First-principles data

formula	space group	system	measured	functional	remark	result
zinc-blende AlSb	-	temperature: 300	thermal conductivity 0.6 W/(cm K) (298 K, lattice part)	Boltzmann equation in r2SCAN+rVV10	-	mean lattice thermal conductivity in r2SCAN with dispersion forces at 300 K 56.1 W/(m K); lattice thermal conductivity in its worst direction at 300 K by the Boltzmann equation in r2SCAN 56.14 W/(m K); ratio of the best direction's lattice thermal conductivity to the worst's at 300 K by the Boltzmann equation in r2SCAN 1.00; mean width of the phonons, as a share of their frequency, at 300 K by the Boltzmann equation in r2SCAN 0.18 %; share of the lattice thermal conductivity that is tunnelling between modes at 300 K by the Boltzmann equation in r2SCAN 0.57 %
Ra₂AuAs	Fm-3m	temperature: 300	-	Boltzmann equation in r2SCAN+rVV10	-	mean lattice thermal conductivity in r2SCAN with dispersion forces at 300 K 1.12 W/(m K); lattice thermal conductivity in its worst direction at 300 K by the Boltzmann equation in r2SCAN 1.12 W/(m K); ratio of the best direction's lattice thermal conductivity to the worst's at 300 K by the Boltzmann equation in r2SCAN 1.00; mean width of the phonons, as a share of their frequency, at 300 K by the Boltzmann equation in r2SCAN 2.35 %; share of the lattice thermal conductivity that is tunnelling between modes at 300 K by the Boltzmann equation in r2SCAN 5.22 %
PtHfO₄	P2/m	-	-	r2SCAN	-	volume 11.6 Å³ per atom
Pb₂Bi₂Ti₄O₁₃	Imm2	-	-	HSE06, of the electrons alone, at long wavelengths	-	birefringence 0.136; refractive index 2.509
In₃Se₄	R-3m	wavelength: 633, thickness: 10	-	r2SCAN, from the optical spectrum	-	plasma energy of the free electrons 3.34 eV
AgAuZn₂	P2₁	-	-	r2SCAN	-	density 11.37 g/cm³; energy above competing phases 19 meV/atom; cohesive energy 2.45 eV/atom; states at Fermi level 0.26 per eV per atom
Pr₂ZnSn₄	Pnma	-	-	r2SCAN	4f moments left out	magnetic moment 0.00 μB per atom
La6YCd	Fm-3m	-	-	r2SCAN	-	shear modulus 18 GPa; Young's modulus 46 GPa
PbSnGe₂Te₄	R3m	temperature: 300	-	Boltzmann equation in PET-MAD, on a structure that the potential relaxed and DFT didn't	-	share of the lattice thermal conductivity that is tunnelling between modes at 300 K by the Boltzmann equation in a learned potential 22.40 %; share of the heat-carrying phonons' scattering that is by four-phonon collisions at 300 K by the Boltzmann equation in a learned potential 17.2 %; free path beyond which half of the heat is carried at 300 K by the Boltzmann equation in a learned potential 5.5 nm; lattice thermal conductivity along a at 300 K by the Boltzmann equation in a learned potential 1.21 W/(m K); lattice thermal conductivity along b at 300 K by the Boltzmann equation in a learned potential 1.21 W/(m K); lattice thermal conductivity along c at 300 K by the Boltzmann equation in a learned potential 0.70 W/(m K)
InMo(BO3)2	R-3	temperature: 300	-	r2SCAN+U	without scattering by spins	lattice thermal conductivity in its best direction at 300 K by the Boltzmann equation in r2SCAN+U 21.77 W/(m K); mean lattice thermal conductivity with one isotope of each element at 300 K by the Boltzmann equation in r2SCAN+U 21.17 W/(m K); lattice thermal conductivity along a at 300 K by the Boltzmann equation in r2SCAN+U 21.77 W/(m K); lattice thermal conductivity along b at 300 K by the Boltzmann equation in r2SCAN+U 21.77 W/(m K); lattice thermal conductivity along c at 300 K by the Boltzmann equation in r2SCAN+U 18.23 W/(m K)
LiBeP	P6₃mc	-	-	r2SCAN	-	computed band gap 1.84 eV
CuO	P42/mmc	-	-	r2SCAN+U	-	magnetic moment 0.00 μB per atom
MgZnSi₂P₄	Pc	-	-	r2SCAN+rVV10	-	energy above competing phases 20 meV/atom
FeInF₅	C2/c	-	-	r2SCAN+U	-	formation energy -2.67 eV per atom
Zn₂HfSnN₄	Pc	-	-	r2SCAN	-	computed band gap 1.88 eV
CsKIn2Sb8	Pmn21	-	-	r2SCAN+rVV10	-	bulk modulus 24 GPa
Cs₂FeO₄	Pnma	-	-	r2SCAN	-	volume 21.0 Å³ per atom
Ac3Pd4	R-3	-	-	r2SCAN	-	bulk modulus 69 GPa
BeCo2S4	Fd-3m	(100) surface, no spin	-	r2SCAN	may be polar	surface energy 0.93 J/m²
AlSi₂C₂N	P3m1	temperature: 300, grain: 20	-	r2SCAN+rVV10	-	lattice thermal conductivity in its best direction at 300 K by the Boltzmann equation in r2SCAN 274.23 W/(m K); mean lattice thermal conductivity with one isotope of each element at 300 K by the Boltzmann equation in r2SCAN 259.13 W/(m K); share of the heat-carrying phonons' scattering that is by four-phonon collisions at 300 K by the Boltzmann equation in r2SCAN 1.4 %; free path beyond which half of the heat is carried at 300 K by the Boltzmann equation in r2SCAN 210.9 nm; lattice thermal conductivity along a at 300 K by the Boltzmann equation in r2SCAN 274.23 W/(m K); lattice thermal conductivity along b at 300 K by the Boltzmann equation in r2SCAN 274.23 W/(m K)
HfO2	Pa-3	(201) surface	-	r2SCAN	perhaps lowered by a distortion	surface energy 1.28 J/m²
WOF₄	I4	-	WOF4 (C2/m): formation enthalpy -1414.5 kJ/mol, or -2.4434 eV/atom (298 K)	r2SCAN	-	formation energy -2.80 eV per atom
Ca₂Al₂O₅	Ima2	-	-	r2SCAN	-	computed band gap 4.34 eV
Nb₂NiSe₆	P-3m1	-	-	r2SCAN+rVV10	the magnetic order is undecided	magnetic moment 0.00 μB per atom
CoNiPt	Imm2	(110) surface	-	r2SCAN	-	surface energy 1.89 J/m²
Tb₃Al	Pm-3m	-	-	isotropic Eliashberg theory in r2SCAN	-	superconducting temperature by isotropic Eliashberg theory in r2SCAN 4.2 K
CsSrAsSe₄(0 1 1)	P2₁2₁2₁	-	-	r2SCAN+rVV10	-	surface energy 0.28 J/m²
Sr₇LaPt₂(1 1 -1)	C2/m	-	-	r2SCAN	-	surface energy 0.37 J/m²
Rb₂Sn₂O₃	I2₁3	-	-	r2SCAN+rVV10	-	shear modulus 17 GPa; Young's modulus 43 GPa
CaSiTeO₆	P312	wavelength: 193, thickness: 2000, diameter: 80, bias: 5, gap: HSE06, bands: semilocal	-	AMSET (on r2SCAN's bands)	-	mobility of electrons in the photodiode 46.7 cm²/(V s); mobility of holes in the photodiode 1.9 cm²/(V s)
SnGeTe₂	R3m	-	-	r2SCAN's bands fitted to HSE06's (with spin-orbit coupling)	-	band gap of the bands used, in HSE06 with spin-orbit coupling 0.49 eV
CaCdFeTaO₆	R3	-	-	r2SCAN+U	-	largest atomic moment 4.02 μB; magnetisation 0.00 T; lead of parallel spins over the best other order -17 meV per magnetic atom